First-principles data

formula	system	method	remark	result
gaseous RhOI2	name: diiodooxorhodium	CCSD(T)//ωB97X-D3(BJ)	not checked against measurements; probably a little low, as the bonds to iodine come out too short	electron affinity (vertical) 2.86 eV
gaseous Ni(MeCp)H	name: hydrido(methylcyclopentadienyl)nickel	B2GP-PLYP-D3(BJ)//ωB97X-D3(BJ)	not checked against measurements; the double hybrid and the other functionals disagree	electron affinity (vertical) 1.64 eV; adiabatic electron affinity 1.83 eV
gaseous Ru(allyl)I	name: (allyl)iodoruthenium	r²SCAN-D4//ωB97X-D3(BJ)	not checked against measurements; probably a little low, as the bonds to iodine come out too short	electron affinity (vertical) 1.65 eV; anion VDE 1.81 eV
gaseous BH	name: boron monohydride	r²SCAN-D4//ωB97X-D3(BJ)	not checked against measurements	electron affinity (vertical) 0.51 eV
gaseous ReI5	name: rhenium pentaiodide	r²SCAN-D4//ωB97X-D3(BJ)	not checked against measurements; probably a little low, as the bonds to iodine come out too short	electron affinity (vertical) 2.96 eV
gaseous ZrI2	name: zirconium diiodide	ωB97M-V//ωB97X-D3(BJ)	not checked against measurements; probably a little low, as the bonds to iodine come out too short	electron affinity (vertical) 1.60 eV
gaseous Ru(CO)3(NH3)	name: amminetricarbonylruthenium	B2GP-PLYP-D3(BJ)//ωB97X-D3(BJ)	not checked against measurements; an electronic state is unsure	electron affinity (vertical) 0.35 eV
gaseous ReF6	name: rhenium hexafluoride	CCSD(T)//ωB97X-D3(BJ)	not checked against measurements	electron affinity (vertical) 4.09 eV; adiabatic electron affinity 4.51 eV
gaseous IrS2	name: iridium disulfide	r²SCAN-D4//ωB97X-D3(BJ)	not checked against measurements; lacks the spin-orbit correction	electron affinity (vertical) 2.59 eV
gaseous AlH3	name: aluminium trihydride	PBE0-D3(BJ)//ωB97X-D3(BJ)	not checked against measurements	electron affinity (vertical) 0.31 eV; adiabatic electron affinity 0.49 eV; anion VDE 1.03 eV
gaseous TaH	name: tantalum monohydride	ωB97M-V//ωB97X-D3(BJ)	not checked against measurements; a ground state's spin is unsure	electron affinity (vertical) 0.63 eV; adiabatic electron affinity 0.70 eV
gaseous Hf(NCO)	name: (isocyanato)hafnium	ωB97M-V//ωB97X-D3(BJ)	not checked against measurements	electron affinity (vertical) 0.33 eV; adiabatic electron affinity 0.42 eV; anion VDE 0.60 eV
gaseous GeMeI2	name: diiodo(methyl)germanium	PBE0-D3(BJ)//ωB97X-D3(BJ)	not checked against measurements; probably a little low, as the bonds to iodine come out too short	electron affinity (vertical) 2.13 eV; anion VDE 3.37 eV
gaseous InH2I	name: dihydridoiodoindium	CCSD(T)//ωB97X-D3(BJ)	not checked against measurements; probably a little low, as the bonds to iodine come out too short	electron affinity (vertical) 0.57 eV; anion VDE 1.97 eV
gaseous MoCp	name: (cyclopentadienyl)molybdenum	CCSD(T)//ωB97X-D3(BJ)	not checked against measurements	electron affinity (vertical) 0.98 eV; adiabatic electron affinity 1.12 eV; anion VDE 1.22 eV
gaseous ZrOI2	name: diiodooxozirconium	ωB97M-V//ωB97X-D3(BJ)	not checked against measurements; probably a little low, as the bonds to iodine come out too short	electron affinity (vertical) 2.08 eV; anion VDE 2.34 eV
gaseous RhO2	name: rhodium dioxide	PBE0-D3(BJ)//ωB97X-D3(BJ)	not checked against measurements	electron affinity (vertical) 2.50 eV; adiabatic electron affinity 2.57 eV
gaseous W(PF3)	name: (trifluorophosphine)tungsten	ωB97M-V//ωB97X-D3(BJ)	not checked against measurements; a ground state's spin is unsure	electron affinity (vertical) 1.25 eV; adiabatic electron affinity 1.57 eV
gaseous TaCl2I	name: dichloroiodotantalum	r²SCAN-D4//ωB97X-D3(BJ)	not checked against measurements; a ground state's spin is unsure; probably a little low, as the bonds to iodine come out too short	electron affinity (vertical) 1.33 eV
gaseous SiOClBr	name: bromochlorooxosilicon	ωB97M-V//ωB97X-D3(BJ)	not checked against measurements	electron affinity (vertical) 0.44 eV; adiabatic electron affinity 1.85 eV; anion VDE 3.09 eV
gaseous ScF	name: scandium monofluoride	B2GP-PLYP-D3(BJ)//ωB97X-D3(BJ)	not checked against measurements	electron affinity (vertical) 0.68 eV; adiabatic electron affinity 0.77 eV; anion VDE 0.90 eV
gaseous GeI3	name: triiodogermyl radical	PBE0-D3(BJ)//ωB97X-D3(BJ)	not checked against measurements; probably a little low, as the bonds to iodine come out too short	electron affinity (vertical) 2.91 eV; anion VDE 3.91 eV
gaseous WMe3	name: trimethyltungsten	ωB97M-V//ωB97X-D3(BJ)	not checked against measurements; spin-contaminated	electron affinity (vertical) 0.19 eV; adiabatic electron affinity 0.24 eV; anion VDE 0.23 eV
gaseous PtS2	name: platinum disulfide	CCSD(T)//ωB97X-D3(BJ)	not checked against measurements; spin-contaminated	electron affinity (vertical) 3.10 eV
gaseous Ni(EtCp)H	name: (ethylcyclopentadienyl)hydridonickel	B2GP-PLYP-D3(BJ)//ωB97X-D3(BJ)	not checked against measurements; the double hybrid and the other functionals disagree; an electronic state is unsure	electron affinity (vertical) 1.65 eV
gaseous Co(EtCp)	name: (ethylcyclopentadienyl)cobalt	PBE0-D3(BJ)//ωB97X-D3(BJ)	not checked against measurements	electron affinity (vertical) 0.75 eV; adiabatic electron affinity 0.80 eV; anion VDE 0.86 eV
gaseous MnMe(CO)3	name: tricarbonyl(methyl)manganese	r²SCAN-D4//ωB97X-D3(BJ)	not checked against measurements; the double hybrid and the other functionals disagree; a ground state's spin is unsure	electron affinity (vertical) 1.51 eV; adiabatic electron affinity 1.96 eV
gaseous B(CF3)Cl2	name: dichloro(trifluoromethyl)borane	B2GP-PLYP-D3(BJ)//ωB97X-D3(BJ)	not checked against measurements	electron affinity (vertical) 0.44 eV; adiabatic electron affinity 1.05 eV; anion VDE 2.01 eV
gaseous CuH(dmap)	name: (1-dimethylamino-2-propoxo)hydridocopper	PBE0-D3(BJ)//ωB97X-D3(BJ)	not checked against measurements; the double hybrid and the other functionals disagree	electron affinity (vertical) 1.02 eV; anion VDE 2.13 eV
gaseous SnBrI	name: bromoiodotin	ωB97M-V//ωB97X-D3(BJ)	not checked against measurements; probably a little low, as the bonds to iodine come out too short	electron affinity (vertical) 1.59 eV; anion VDE 1.91 eV
gaseous SiO2	name: silicon dioxide	r²SCAN-D4//ωB97X-D3(BJ)	not checked against measurements	electron affinity (vertical) 1.57 eV; adiabatic electron affinity 2.15 eV; anion VDE 2.85 eV
gaseous CuCp(py)	name: (cyclopentadienyl)(pyridine)copper	PBE0-D3(BJ)//ωB97X-D3(BJ)	not checked against measurements	electron affinity (vertical) 0.19 eV; adiabatic electron affinity 0.60 eV; anion VDE 0.79 eV